{"compound": "lanthanum yttrium magnesium sulfide (La3Y3MgS8)", "space_group": "No. 166", "method": "r2SCAN", "shear modulus μ [GPa]": 44.0, "Young's modulus (Y) [GPa]": 112, "Poisson's ratio": 0.27, "D_calc [g/cm3]": 4.41, "modulus of hydrostatic compression [GPa]": 80.0, "universal anisotropy index A^U": 1.3}
{"compound": "SmMnO3", "space_group": "Pnma", "method": "r2SCAN+U", "energy separation between the spin-up and spin-down valence band maxima [eV]": 1.72, "opposite-spin conduction band edge above the CBM [eV]": 1.97}
{"compound": "LaYbS3", "space_group": "Cmcm", "method": "r2SCAN", "lightness in the CIE L*a*b* color space": 53, "a* (CIELAB colour)": -2, "b* (CIELAB color)": -2, "chroma in the CIE L*a*b* colour space": 3}
{"compound": "C6H18I4N2Pb", "space_group": "No. 14", "method": "r2SCAN+rVV10", "elastic stiffness C46 [GPa]": -2.7}
{"compound": "gold tin antimonide (Au6Sn2Sb)", "space_group": "No. 12", "method": "r2SCAN", "elastic stiffness C44 [GPa]": 7.2, "elastic stiffness C55 [GPa]": 10.1, "elastic stiffness C66 [GPa]": 9.7, "elastic stiffness C15 [GPa]": -3.0, "elastic stiffness C25 [GPa]": -5.5, "elastic stiffness C35 [GPa]": -6.7}
{"compound": "intermetallic SrPtAu11", "space_group": "No. 12", "method": "r2SCAN", "reflectance at 450 nm [%]": 49, "reflectance at 550 nm [%]": 56, "reflectance at 633 nm [%]": 62, "reflectance at 650 nm [%]": 63}
{"compound": "La8SiP3Cl4", "space_group": "R-3m", "method": "r2SCAN+rVV10", "wavelength of the reflectance dip [nm]": 480, "reflectance at the dip minimum [%]": 18}
{"compound": "Mg6ZnIn", "space_group": "P4/mmm", "method": "r2SCAN", "average interband dielectric loss factor ε″ over the 800–2500 nm band": 52}
{"compound": "intermetallic SrLa2Cu2", "space_group": "No. 127", "method": "r2SCAN", "cell volume per atom [Å^3/atom]": 28.6}
{"compound": "Hf2MoZn", "space_group": "P4/mmm", "method": "r2SCAN", "cell volume per atom [Å^3/atom]": 17.9}
{"compound": "strontium cobalt gold nitride (Sr2CoAuN)", "space_group": "No. 123", "method": "r2SCAN", "lightness in the CIE L*a*b* color space": 67, "a* (CIELAB colour)": -5, "b* (CIELAB color)": -2, "chroma in the CIE L*a*b* colour space": 5}
{"compound": "AuCuPdMg3Y3", "space_group": "No. 174", "method": "r2SCAN", "Au 5d orbital occupancy per atom": 9.6, "band center ε_5d − EF of occupied Au states [eV]": -5.20}